DFT (PBEsol) run on AlGaIn2As3P (Cm), +1.2% biaxial strain in the (001) plane finished: longest distance from P to its first shell of neighbours = 2.558 Å, strain normal to the (001) plane = -1.024 %
DFT (PBEsol) run on AuCdP3 (C2/m), -2% biaxial strain in the (010) plane finished: longest distance from P to its first shell of neighbours = 2.597 Å, strain normal to the (010) plane = 1.500 %
DFT (PBE) run on MnK2PI (Ima2), +3% biaxial strain in the (100) plane (remark: not the ground state) finished: longest distance from P to its first shell of neighbours = 2.372 Å, strain normal to the (100) plane = -1.771 %
DFT (PBE) run on Al5PAs3Sb (Imm2) finished: longest distance from P to its first shell of neighbours = 2.432 Å
DFT (PBE) run on ordered Ta0.5Nb0.5P (Imm2), +0.8% biaxial strain in the (001) plane finished: longest distance from P to its first shell of neighbours = 2.556 Å, strain normal to the (001) plane = -0.693 %
DFT (PBE) run on Ga3P2N (Cc), -0.8% uniaxial strain along [010] finished: longest distance from P to its first shell of neighbours = 2.411 Å, mean transverse strain = 0.193 %
DFT (PBEsol) run on GaIn3P2As2 (Cm), +1.5% biaxial strain in the (001) plane finished: longest distance from P to its first shell of neighbours = 2.576 Å, strain normal to the (001) plane = -1.310 %
DFT (PBEsol) run on TaWMo4P6 (Pmm2), +0.8% biaxial strain in the (010) plane finished: longest distance from P to its first shell of neighbours = 2.496 Å, strain normal to the (010) plane = -0.522 %
r2SCAN meta-GGA run on Al4P3As (Amm2) finished: longest distance from P to its first shell of neighbours = 2.393 Å
r2SCAN meta-GGA run on ordered GaP0.5As0.5 (Cm), -1% biaxial strain in the (100) plane finished: longest distance from P to its first shell of neighbours = 2.367 Å, strain normal to the (100) plane = 0.533 %
DFT (PBEsol) run on GaAlPAs (Pmm2), -1.6% uniaxial strain along [010] finished: longest distance from P to its first shell of neighbours = 2.378 Å, mean transverse strain = 0.393 %
rev-vdW-DF2 run on manganese phosphorus trisulfide (MnPS3) (C2/m), -4.5% uniaxial strain along [100] finished: longest distance from P to its first shell of neighbours = 2.216 Å, mean transverse strain = 1.001 %
DFT (PBE) run on Ga2In2P3Sb (Amm2) finished: longest distance from P to its first shell of neighbours = 2.594 Å
DFT (PBE) run on Al2GaIn2P5 (Cm), -1% biaxial strain in the (010) plane finished: longest distance from P to its first shell of neighbours = 2.559 Å, strain normal to the (010) plane = 0.639 %
DFT (PBE) run on ordered InP0.8As0.2 (Imm2), +3% uniaxial strain along [010] finished: longest distance from P to its first shell of neighbours = 2.610 Å, mean transverse strain = -0.800 %